ordered GeSe₀.₇₅S₀.₂₅, antimony incorporated on the sulfur sublattice (SbS) in a sheet, 1 out of 4 by DFT-PBE => lattice constant a 7.832 Å, lattice parameter b 8.513 Å, height difference Δz between the highest and lowest atoms 3.146 Å, mean distance between the dopant and its 3 nearest neighbours 2.816 Å, relative change in area per atom -0.737 %
ordered Hf₀.₅Zr₀.₅S₂, tantalum incorporated on the hafnium sublattice (TaHf) in a sheet, dopant: Ta, 25% by DFT-PBE => work function φ 5.35 eV
Au3TaS2Te2 (space group Cmm2), Nb substituting for Ta, under -0.8% of biaxial strain in the (010) plane (on the ordered crystal's own axes), 1 in 4 by DFT (LDA) => calculated width of the largest electronic gap close to E_F 0.593 eV, calculated occupied-unoccupied gap 0.593 eV
dolomite CaMgC₂O₆ by DFT-PBEsol => E_f -2.25 eV/atom [expt.: formation enthalpy -556 kcal/mol, or -2.41 eV/atom (298 K)]
ordered Hf₀.₅Ti₀.₅MoO₄ (space group Pmmm, #47) by DFT-PBEsol (remark: doubtful: it includes the strain energy of another functional's geometry) => E_f -2.67 eV/atom
bismuth(III) telluride (Bi₂Te₃) (space group R3̄m, #166), two-dimensional structure, 3 layers thick by PBE+D3(BJ) => E_vac − E_VBM 4.92 eV [expt.: Bi2Te3 (R-3m): ionisation energy 5.3 eV (photoemission threshold)]
CdCuS2 (space group P3m1), (11-20) surface, 7.6 Å film by DFT-PBE (remark: doubtful: it includes the strain energy of another functional's geometry) => surface energy σ 0.25 J/m^2
alpha-Ga₄GeO₈ (space group C2/m, #12), tin incorporated on the gallium sublattice (SnGa) (6-fold site), 1 out of 8 by DFT-r2SCAN => lattice constant a 12.51 Å, lattice parameter b 3.059 Å, lattice parameter c 9.548 Å, mean distance between the dopant and its 6 nearest neighbours 2.087 Å, lattice volume change on a per-atom basis 5.149 %
HfMn₃Fe₃Si₄Ge₂ (space group P1, #1) by DFT-PBEsol (remark: not the ground state) => density 7.869 g/cm3, mean nearest-neighbour distance 2.416 Å, lattice constant a 4.878 Å, lattice parameter b 4.897 Å, lattice parameter c 7.800 Å, mean bond length at the Ge site for 6-fold coordination 2.497 Å
Na₆S₅O (space group P3, #143), lithium incorporated on the sodium sublattice (LiNa) (9-fold site), 1 out of 18 by DFT-PBEsol => calculated width of the largest electronic gap close to E_F 0.979 eV, calculated occupied-unoccupied gap 0.979 eV
ordered In₀.₅Al₀.₅N(010) (space group Cm, #8), film thickness 8.3 Å by DFT-r2SCAN => surface energy σ 1.79 J/m^2
Pt2GeSi (space group Pmn21) by DFT (LDA) (remark: doubtful: it includes the strain energy of another functional's geometry) => E_f -0.58 eV/atom